Compound, Space group, Functional, Result
hexagonal LiSr₂CuAs₂, "P6̄m2, #187", DFT-PBEsol, elastic constant C13 27.34 GPa; elastic constant C33 76.51 GPa; elastic constant C44 38.42 GPa; Poisson's ratio (Hill average) 0.195; longitudinal speed of sound in a polycrystal 4.678 km/s; transverse speed of sound in a polycrystal 2.880 km/s
tetragonal AgGa₄AlTe₈, "P4̄2m, #111", DFT-HSE06, energy of formation -0.43 eV/atom
cubic IrAl₃, "Pm3̄n, #223", DFT-r2SCAN, computed band gap 0.00 eV
cubic CaAlF₆, "Fm3̄m, #225", DFT-r2SCAN, density of states within about 0.2 eV of the Fermi level 1.404 states/eV per atom
trigonal ZnSbAs, "P3m1, #156", r2SCAN+D4, computed band gap 0.00 eV
rhombohedral GaAl₂B₂P₅, "R3m, #160", DFT-HSE06, computed band gap 1.47 eV
tetragonal Ag₂AuTlTiS₄, "P4̄2m, #111", vdW-DF3-opt2, volume 25.2 Å³/atom
trigonal CaTiTeO₆, "P312, #149", DD-r2SCANH, computed smallest direct gap 5.750 eV